Calculated properties

| Compound | System | Theory | Remark | Result |
|---|---|---|---|---|
| NH₂/H-terminated Si(100)-(2×1) (one of each per dimer, all NH₂ on the same side of the dimer row) | band of the Hf-N stretch of NH bonded to Hf and Si (one mode per cell) at the reacting site after the step N-H* + Hf(NEtMe)4 → N-Hf(NEtMe)3* + HNEtMe, slab model with a cell area of 1.2 nm² | rev-vdW-DF2 | the product may have lower forms | average length of the bonds undergoing the stretching vibration 2.125 angstrom |
| Si on Ti's site in a stack of monoclinic HfO₂(010) between TiN(001) electrodes with 7.5 more O per nm² | in the interfacial atomic layer of the electrode at interface 1, 5 N and 1 O nearest neighbours, areal density 9.4×10¹³ cm⁻² | LAK | one site in one model | charge state of the Si atom by Bader charge partitioning 3.20 e |
| Ga-Zn-O in the amorphous phase (Ga:Zn at. ratio 1:2) | O atom (bonded to 1 Ga and 3 Zn; 3.98 Å from the defect) at an O vacancy holding one H (charge -1; as H on metal; the missing O was bonded to 1 Ga and 3 Zn; nearest metals Ga at 1.7 Å, Zn at 1.9 Å, Zn at 2.1 Å, Zn at 2.3 Å and Ga at 3.5 Å) | LAK on r²SCAN geometries | such values missed their lab check; a learned potential made the glass; metals trap two of the electrons, and in HSE06 such forms are almost never as stable as charge +1 | ¹⁷O C_Q -2.59 MHz |
| an N dangling bond (backed by two Si) with added H near the interface of Si3N4 on the polar faces of Al0.25Ga0.75N | 5.4 Å into the amorphous Si3N4 from interface 1, the metal face, (0001), of Al0.25Ga0.75N against Si3N4 | DFT-HSE06 | one site in one model; a lower structure may be missing; not checked against measurements | passivation reaction energy Er (products minus reactants) using H₂ molecules as the reference, with the Fermi level halfway between the Al₀.₂₅Ga₀.₇₅N band edges -2.50 eV |